Simulation summary

Q: What does GGA-PBEsol give for ⅓ Cl + ⅓ H + ⅓ I on Si(111) at −2.5% strain?
A: The grafting energy is -0.450 eV per site.